Computed values

We ran r²SCAN on SrFeP [P63/mmc] and found that its mass density is 4.45 g/cm³, its formation energy ΔEcp relative to the most competing phases is 243 meV atom⁻¹, its cohesive energy (E_coh) is 3.90 eV per atom and its Fermi-level density of states is 0.68 per eV per atom.
We ran r2SCAN+rVV10 on SmBiPo [P4/nmm] and found that its mass density is 9.44 g/cm³, its formation energy ΔEcp relative to the most competing phases is 182 meV atom⁻¹ and its Fermi-level density of states is 0.49 per eV per atom.
When Li4SrN2 [R-3m] is calculated with r²SCAN, the mass density is 3.10 g/cm³, the formation energy ΔEcp relative to the most competing phases is 46 meV atom⁻¹ and the cohesive energy (E_coh) is 3.01 eV per atom.
We ran r2SCAN+U on La2FeReO8 [I-4] and found that its mass density is 6.51 g/cm³.
When LiLaAu2 [Fm-3m] is calculated with r²SCAN, the mass density is 9.87 g/cm³, the formation energy ΔEcp relative to the most competing phases is 80 meV atom⁻¹, the cohesive energy (E_coh) is 3.78 eV per atom and the Fermi-level density of states is 0.56 per eV per atom.
When BaNi3V2O8(OH)2 [R-3m] is calculated with r2SCAN+U+rVV10, the mass density is 4.66 g/cm³ and the formation energy ΔEcp relative to the most competing phases is -20 meV atom⁻¹.
When SrIr2Ge2 [P4/nmm] is calculated with r²SCAN, the mass density is 10.91 g/cm³, the formation energy ΔEcp relative to the most competing phases is 59 meV atom⁻¹, the cohesive energy (E_coh) is 5.42 eV per atom and the Fermi-level density of states is 0.40 per eV per atom.
When La2PoI2 [P-3m1] is calculated with vdW-DF-cx, the mass density is 6.33 g/cm³ and the Fermi-level density of states is 0.66 per eV per atom.
We ran r²SCAN on Ca2ReTcO6 [P21] and found that its mass density is 6.83 g/cm³ and its cohesive energy (E_coh) is 5.84 eV per atom.
We ran r2SCAN+rVV10 on Cs2Be2PtSe4 [C2/m] (treated as non-magnetic) and found that its mass density is 5.83 g/cm³ and its cohesive energy (E_coh) is 3.95 eV per atom.
When gamma-Nb4N3 [I4/mmm] is calculated with r²SCAN, the mass density is 8.25 g/cm³, the formation energy ΔEcp relative to the most competing phases is 80 meV atom⁻¹, the cohesive energy (E_coh) is 6.86 eV per atom and the Fermi-level density of states is 0.35 per eV per atom. Experimentally, NbN0.75 (alloy, γ, I4/mmm) has a density of 8.32 g/cm³ (pycnometric).
When Ta3Tc3BP2 [P-62m] is calculated with r²SCAN, the mass density is 12.34 g/cm³, the formation energy ΔEcp relative to the most competing phases is 33 meV atom⁻¹, the cohesive energy (E_coh) is 6.88 eV per atom and the Fermi-level density of states is 0.37 per eV per atom.
We ran r²SCAN on CsSnI2Cl [Cm] and found that its mass density is 4.04 g/cm³, its formation energy ΔEcp relative to the most competing phases is 24 meV atom⁻¹ and its cohesive energy (E_coh) is 2.79 eV per atom.
We ran r²SCAN on Y2Fe9Al8 [R-3m] and found that its mass density is 5.31 g/cm³, its formation energy ΔEcp relative to the most competing phases is 42 meV atom⁻¹, its cohesive energy (E_coh) is 4.44 eV per atom and its Fermi-level density of states is 0.49 per eV per atom.
We ran r²SCAN on Fe12NiN4 [Im-3] and found that its mass density is 7.09 g/cm³, its formation energy ΔEcp relative to the most competing phases is 105 meV atom⁻¹, its cohesive energy (E_coh) is 4.68 eV per atom and its Fermi-level density of states is 0.40 per eV per atom.
When V5SnC3H [Pmn21] is calculated with PBE, the mass density is 6.47 g/cm³, the formation energy ΔEcp relative to the most competing phases is 21 meV atom⁻¹, the cohesive energy (E_coh) is 6.01 eV per atom and the Fermi-level density of states is 0.64 per eV per atom.
When Hf2VO6 [P42/mnm] is calculated with PBE, the mass density is 7.82 g/cm³, the formation energy ΔEcp relative to the most competing phases is 101 meV atom⁻¹ and the cohesive energy (E_coh) is 7.11 eV per atom.
When Ta3Ir13P2 [P4/mmm] is calculated with r²SCAN, the mass density is 19.51 g/cm³, the formation energy ΔEcp relative to the most competing phases is -1 meV atom⁻¹, the cohesive energy (E_coh) is 7.51 eV per atom and the Fermi-level density of states is 0.43 per eV per atom.
When RbCuO2 [Cmcm] is calculated with PBE, the mass density is 3.67 g/cm³, the formation energy ΔEcp relative to the most competing phases is -133 meV atom⁻¹ and the cohesive energy (E_coh) is 3.64 eV per atom.
We ran r2SCAN+rVV10 on BaCaS2 [R-3m] and found that its mass density is 3.65 g/cm³, its formation energy ΔEcp relative to the most competing phases is 50 meV atom⁻¹ and its cohesive energy (E_coh) is 5.07 eV per atom.
We ran r²SCAN on SiB2O5 [C2] and found that its mass density is 1.90 g/cm³, its formation energy ΔEcp relative to the most competing phases is 33 meV atom⁻¹ and its cohesive energy (E_coh) is 6.60 eV per atom.
When (H2POF)(PF3) [P-1] is calculated with r2SCAN+rVV10, the mass density is 2.18 g/cm³, the formation energy ΔEcp relative to the most competing phases is 89 meV atom⁻¹ and the cohesive energy (E_coh) is 3.84 eV per atom.
When RbNiO2 [Pmmn] is calculated with r2SCAN+rVV10, the mass density is 4.93 g/cm³, the formation energy ΔEcp relative to the most competing phases is 171 meV atom⁻¹ and the cohesive energy (E_coh) is 4.06 eV per atom.
When LiFeAlH6 [R3] is calculated with r²SCAN, the mass density is 2.85 g/cm³ and the cohesive energy (E_coh) is 2.84 eV per atom.